compound & symmetry & system & theory & remark & result \\
\hline
otherwise bare AlSb(110) & - & reaction CH3* + H* → CH4(g) (recombinative desorption) at two top atoms that face each other across a trough (Al-CH3 and Sb-H), A = 1.61 nm² per surface cell & r2SCAN+rVV10 & - & C-H distance at the transition state (a bond that the reaction forms) 1.58 Å; Al-C distance at the transition state (a bond that the reaction breaks) 2.12 Å; Sb-H distance at the transition state (a bond that the reaction breaks) 1.98 Å; lower bound on the transition state's imaginary frequency 1152 cm-1 \\
cubic Ir & Fm$\bar{3}$m, #225 & S randomly substituted for Ir, 12.0 defects per 100 lattice sites & r2SCAN on PBEsol geometries & many defects may have changed form on relaxing; not fully relaxed & rough share of the projected density of states at the Fermi level (on Ir) 98 %; rough share of the projected density of states at the Fermi level (on S) 2 % \\
protonolysis reaction RuO(NH$_{2}$)$_{2}$F$_{2}$(g) + NH$_{3}$(g) → RuO(NH$_{2}$)$_{3}$F(g) + HF(g) & - & - & ωB97M-V//ωB97X-D3(BJ) (ωB97X-V for some structures) & this method missed its lab check on activation energies & activation enthalpy at 298 K (from separated reactants, singlet path) 27.5 kJ/mol \\
Ru at the coincidence interface of Cu(111) with Ta-terminated rock-salt TaN(111) & - & one solute atom per 0.72 nm², matched at 13:9 surface cells, rotated by 13.9°, TaN strained by -2.3% and -2.3% & RPBE & the same calculation in r2SCAN missed its lab check; an idealized interface, with no sites tried inside the TaN; the partner has distorted; the conductor would break within itself first & Rice-Wang change in the work of separation per solute atom (negative if embrittling) (solute on the TaN fracture surface) -0.62 eV \\
the reaction AlH(CH3)Cl* → AlH(CH3)* + Cl* on Al/Cu-terminated η2-CuAl(001) (axes b < c < a) & - & - & optB88-vdW//rev-vdW-DF2 & this method puts whole depositions too far uphill & reaction energy (each species adsorbed separately) 0.00 eV \\
baddeleyite (O$_{2}$Zr) & - & complex formed by Nb substituting for Zr and La substituting for Zr, charge -1, spin 1/2, about C1 symmetry, nucleus: O with 1 Nb at 2.04 Å and 2 Zr at 2.10 to 2.14 Å, 2.04 Å from the atom with the most spin & hybrid DFT (HSE06) & - & isotropic ¹⁷O hyperfine coupling a 3.26 MHz; axial ¹⁷O hyperfine coupling b (A∥ = a + 2b) -3.69 MHz; quadrupole coupling eQVzz/h of ¹⁷O -1.70 MHz; field-gradient asymmetry η 0.84; net spin on the atom (in its Voronoi cell) 0.031 electrons; net p spin on the atom (in its PAW sphere) 0.004 electrons \\
the reaction NH3* → NH2* + H* on Ru(10-15) precovered with 1.8 acac per nm² & - & 1.69 nm² cell, acac: acetylacetonate & harmonic transition-state theory on optB88-vdW//rev-vdW-DF2 & the same calculation in rev-vdW-DF2 missed its lab check on clean surfaces' barriers & log10 of the forward rate constant in s⁻¹ (200 °C) 1.6; log10 of the forward rate constant in s⁻¹ (300 °C) 3.5; log10 of the forward rate constant in s⁻¹ (400 °C) 4.9; log10 of the backward rate constant in s⁻¹ (300 °C, per site at unit coverages) 0.7 \\
the gas-phase protolysis MoOCl3 + CH3CH(CH3)OH → MoO(CH3CH(CH3)O)Cl2 + HCl & - & - & transition-state theory with Eckart tunneling on r2SCAN-D4//ωB97X-D3(BJ) & the same calculation in ωB97M-V missed its lab check on rates; overstated, as the saddle lies below the reactants & log10 of the rate constant in cm³ molecule⁻¹ s⁻¹ (100 °C, high-pressure limit) -12.5; log10 of the rate constant in cm³ molecule⁻¹ s⁻¹ (200 °C, high-pressure limit) -13.2; log10 of the rate constant in cm³ molecule⁻¹ s⁻¹ (300 °C, high-pressure limit) -13.7; log10 of the rate constant in cm³ molecule⁻¹ s⁻¹ (400 °C, high-pressure limit) -14.0 \\
the reactant complex of the gas-phase oxidative addition Rh(Me-amd)(CO) + PH3 → RhH(Me-amd)(PH2)(CO) & - & singlet; Me-amd: N,N'-dimethylacetamidinate & ωB97X-D3(BJ) & - & P-H distance (bond that the reaction breaks) 1.41 Å; P-H Mayer bond order (bond that the reaction breaks) 0.94; Rh-P distance (bond that the reaction forms) 2.21 Å; Rh-P Mayer bond order (bond that the reaction forms) 0.91; Rh-H distance (bond that the reaction forms) 3.12 Å; Rh-H Mayer bond order (bond that the reaction forms) 0.00 \\
dissociation of adsorbed CH$_{3}$CH$_{2}$CH$_{2}$CH$_{2}$ into adsorbed CH$_{3}$CH$_{2}$CH$_{2}$CH and H on Mo/Si-terminated tetragonal MoSi$_{2}$(110) & - & - & harmonic transition-state theory on RPBE//rev-vdW-DF2 & - & log10 of the forward rate constant in s⁻¹ (200 °C) 5.2; log10 of the forward rate constant in s⁻¹ (300 °C) 6.6; log10 of the forward rate constant in s⁻¹ (400 °C) 7.5; log10 of the backward rate constant in s⁻¹ (300 °C, per site at unit coverages) 6.5 \\
TiO$_{2}$ in the rutile structure with La on 1 of the Ti sites and Cl on 1 of the O sites in 16 formula units & - & stress-free monoclinic cell (Cm), most stable ordering examined, axes of the rutile prototype with a ≤ b, constant-strain values for one domain at 0 K & DFT (PBEsol) & the same calculation in r2SCAN+rVV10 missed its lab check; the rutile cell can't hold a distortion that may lower it; functionals disagree on whether it's polar; the cell is polar, so this may be a frozen ferroelectric's response; its symmetry isn't settled; undoped rutile TiO2 comes out much too soft & permittivity between fields of ±1 MV/cm (along b) 105; polarization induced by 1 MV/cm (along b, in the stiffer sense) 8.62 μC/cm²; energy density stored at 1 MV/cm (along b, in the stiffer sense) 3.20 J/cm³; polarization induced by 1 MV/cm (along b, in the softer sense) 9.78 μC/cm²; energy density stored at 1 MV/cm (along b, in the softer sense) 4.16 J/cm³ \\
cubic Nb & Im$\bar{3}$m, #229 & Sb solute & DFT (r2SCAN) & this method missed its lab check on differences between solutes & equilibrium activation energy of diffusion by vacancies, from its most stable site 3.17 eV \\
gas-phase dissociation Ti(NCO)(NMe2)3 → Ti(NCO)(NMe2)2 + NMe2 & - & - & r2SCAN-D4//ωB97X-D3(BJ) & not checked against measurements & bond dissociation energy at 0 K 3.38 eV \\
monoclinic HfO$_{2}$ & - & complex formed by an interstitial Li atom and In substituting for Hf, charge +1, spin 1/2, about C1 symmetry, nucleus: Hf with 7 O at 2.07 to 2.19 Å, 2.16 Å from the atom with the most spin & DD-PBE0 on HSE06 geometries & - & net spin on the atom (in its Voronoi cell) -0.017 electrons \\
4H-SiC & P63mc & Al on Si's site next to Al on Si's site, 4H polytype, charge 0, spin 1, on the quasi-cubic site of Si and the quasi-cubic site of Si, about Cs symmetry, nucleus: Si with 4 C at 1.83 to 1.90 Å, 1.83 Å from the atom with the most spin & r2SCAN on HSE06 geometries & the ground state is unsure; probably depends on the cell's size; the isotropic part lacks core polarization & isotropic ²⁹Si hyperfine coupling a 12.5 MHz; axial ²⁹Si hyperfine coupling b (A∥ = a + 2b) -0.13 MHz \\
cubic Al & Fm$\bar{3}$m, #225 & P diffusing interstitially & r2SCAN+rVV10 on rescaled r2SCAN geometries & not checked against measurements; the barrier differs much at the rougher settings that chose the path & migration barrier for diffusion in three dimensions (without zero-point energy) 0.23 eV; migration barrier for diffusion in three dimensions (with zero-point energy from r2SCAN) 0.22 eV \\
O + Zn(CH$_{3}$)$_{2}$ → OH + Zn(CH$_{2}$)(CH$_{3}$) (abstraction, gas phase) & - & - & ωB97X-D3(BJ) & - & Hirshfeld charge on the Zn in the first product 0.46 e; O-H distance (new bond in the second product) 0.98 Å; O-H Mayer bond order (new bond in the second product) 0.99; Hirshfeld charge on the O in the second product -0.17 e \\
amorphous indium-gallium oxide (2:1 In:Ga) & - & O atom (bonded to 3 In and 1 Ga; 2.73 Å from the defect) at an O vacancy with one H 2.8 Å away (charge -1; as H on metal; the missing O was bonded to 2 In and 2 Ga; the metals nearest to the vacant site are In at 1.8 Å, Ga at 1.9 Å, In at 2.2 Å, Ga at 2.5 Å and Ga at 3.6 Å) & DFT (r2SCAN) & such values missed their lab check; a learned potential made the glass; metals trap two of the electrons, and in HSE06 such forms are almost never as stable as charge +1; includes a lasting rearrangement of the glass & quadrupole coupling C_Q of ¹⁷O 3.38 MHz; field-gradient asymmetry η 0.21 \\
amorphous Ga2O3 & - & O atom (bonded to 3 Ga; 3.05 Å from the defect) at an O vacancy (charge 0; the missing O was bonded to 2 Ga; nearest metals Ga at 1.4 Å, Ga at 1.6 Å, Ga at 2.7 Å, Ga at 3.6 Å and Ga at 3.6 Å) & LAK on r2SCAN geometries & such values missed their lab check; a learned potential made the glass & quadrupole coupling C_Q of ¹⁷O 3.58 MHz \\
bixbyite In$_{2}$O$_{3}$ & - & As substituting for O, charge +2, spin 1/2, about C1 symmetry, nucleus: In with 6 O at 2.10 to 2.24 Å, 3.27 Å from the atom with the most spin & DD-PBE0 on HSE06 geometries & this charge is never the stable one; the isotropic part lacks core polarization & isotropic ¹¹⁵In hyperfine coupling a 20.7 MHz; axial ¹¹⁵In hyperfine coupling b (A∥ = a + 2b) 2.00 MHz \\
amorphous In-Ga-Zn oxide (In:Ga:Zn = 1:4:1) & - & In atom (neighbours O at 2.07, 2.16, 2.18, 2.21 and 2.32 Å; H at 1.85 Å; nearest metal Ga at 3.02 Å; 1.85 Å from the defect) at interstitial H (charge -1; as H on metal; nearest metals In at 1.9 Å, Ga at 1.9 Å, Zn at 2.6 Å, Ga at 2.8 Å and Zn at 3.1 Å) & LAK on r2SCAN geometries & such values missed their lab check, which had only other elements; a learned potential made the glass; usually not the lowest form at this charge; includes a lasting rearrangement of the glass & quadrupole coupling C_Q of ¹¹⁵In -146 MHz; field-gradient asymmetry η 0.60 \\
TaN(0001) (θ phase), NH-terminated with every next-layer N site filled by NH & - & reaction N-H* + MoO2Cl2 → N-MoO2Cl* + HCl (first ligand exchange), A = 0.89 nm² per surface cell & r2SCAN+rVV10 & its electronic state is in doubt & Bader charge of the reacting N atom at the transition state -1.51 e; Bader charge of the reacting H atom at the transition state 0.38 e; Bader charge of the reacting Mo atom at the transition state 2.47 e; Bader charge of the reacting Cl atom at the transition state -0.53 e \\
amorphous indium-zinc oxide (2:1 In:Zn) & - & O atom (bonded to 2 In and 2 Zn; to 2 In and 1 Zn without the defect; 3.54 Å from the defect) at interstitial H (charge +1; as a hydroxyl; nearest metals Zn at 2.4 Å, In at 2.6 Å, In at 2.8 Å, In at 2.8 Å and In at 3.4 Å) & LAK on r2SCAN geometries & such values missed their lab check; a learned potential made the glass; includes a lasting rearrangement of the glass & quadrupole coupling C_Q of ¹⁷O 2.38 MHz \\
Cl on O's site in amorphous In-Zn oxide (In:Zn = 1:2) & - & mean over sites & DD-PBE0 & a learned potential made the glass; not checked against measurements; the sites that gave a value needn't be typical & reaction energy of filling the O vacancy (negative if favourable) (from ½Cl2, charge +2 when empty and +1 when filled, Fermi level at the conduction band minimum) -2.31 eV \\
gaseous Si(OMe)3(OEt) & - & name: ethoxytrimethoxysilane & G0W0@ωB97X-D3(BJ)//ωB97X-D3(BJ) & - & binding energy of occupied level 1 (counted from the highest, with levels of like energy grouped) 10.8 eV; binding energy of occupied level 2 (counted from the highest, with levels of like energy grouped) 11.0 eV; binding energy of occupied level 3 (counted from the highest, with levels of like energy grouped) 11.3 eV; binding energy of occupied level 4 (counted from the highest, with levels of like energy grouped) 11.7 eV; binding energy of occupied level 5 (counted from the highest, with levels of like energy grouped) 12.2 eV; binding energy of occupied level 6 (counted from the highest, with levels of like energy grouped) 13.5 eV \\
substrate-free (10$\bar{1}$0) slab of 4 cation planes cut from hexagonal La$_{2}$O$_{3}$ (space group P-3m1) & - & indexing cell 3.9 × 3.9 × 6.1 Å, surface cell 2×1, HF coverage per face: 2 per 48 Å² & r2SCAN+rVV10 & not checked against measurements; the bare film is only metastable & energy change from the bare film (per HF taken up, negative if favorable) -3.070 eV \\
a-InGaZnO (In:Ga:Zn = 10:1:1) & - & In atom (bonded to 7 O at 2.10 to 2.56 Å), defect-free quenched configuration #6 & DFT (r2SCAN) & such values missed their lab check, which had only other elements; a learned potential made the glass & quadrupole coupling C_Q of ¹¹⁵In -198 MHz; field-gradient asymmetry η 0.23 \\
monoclinic (P21/c) ZrO2 with C on 1.56% of the anion sites and compensating vacancies on 1.56% of the O sites & - & stress-free, Zr32CO62 cell & r2SCAN+rVV10 & not checked against measurements & shortest edge of the pseudocubic cell 5.145 Å; middle edge of the pseudocubic cell 5.223 Å; longest edge of the pseudocubic cell 5.318 Å \\
reactant complex of the gas-phase ligand exchange Ni(tmeda)Cl2 + AlI3 → Ni(tmeda)ClI + AlClI2 & - & triplet; tmeda: tetramethylethylenediamine & ωB97X-D3(BJ) & - & Ni-Cl distance (bond that the reaction breaks) 2.34 Å; Ni-Cl Mayer bond order (bond that the reaction breaks) 0.56; Al-I distance (bond that the reaction breaks) 2.51 Å; Al-I Mayer bond order (bond that the reaction breaks) 1.01; Ni-I distance (bond that the reaction forms) 4.88 Å; Ni-I Mayer bond order (bond that the reaction forms) 0.00 \\
H$_{2}$O$_{2}$ on W(110) with one threefold-hollow O per two surface W atoms in a (2×1) arrangement & - & undissociated, 0.88 molecules/nm² & r2SCAN+rVV10 & at best metastable, as a reacted form is lower in r2SCAN+rVV10 & shortest bond from adsorbate O to surface W 2.32 Å; largest change in O-O bond length on adsorption 0.021 Å; largest change in O-H bond length on adsorption 0.017 Å \\
gas-phase protolysis Cu(P(CH3)3)(acac) + HCl → Cu(P(CH3)3)Cl + Hacac & - & Hacac: acetylacetone (enol), acac: acetylacetonate & ωB97X-D3(BJ) & - & Cu-O distance (reacting bond in the first reactant) 1.99 Å; Cu-O Mayer bond order (reacting bond in the first reactant) 0.83; Hirshfeld charge on the Cu in the first reactant 0.29 e; H-Cl distance (reacting bond in the second reactant) 1.28 Å; H-Cl Mayer bond order (reacting bond in the second reactant) 0.99 \\
amorphous indium-gallium oxide (1:1 In:Ga) & - & In atom (bonded to 5 O; 3.96 Å from the defect) at an O vacancy with one H 3.7 Å away (charge -1; as H on metal; the missing O was bonded to 1 In and 2 Ga; the metals nearest to the vacant site are In at 1.5 Å, In at 2.0 Å, In at 2.4 Å, In at 3.3 Å and Ga at 3.3 Å) & DFT (r2SCAN) & such values missed their lab check, which had only other elements; a learned potential made the glass; it may ionize in a larger cell; metals trap two of the electrons, and in HSE06 such forms are almost never as stable as charge +1; the sign means little, as η is near 1 & quadrupole coupling C_Q of ¹¹⁵In 321 MHz; field-gradient asymmetry η 0.92 \\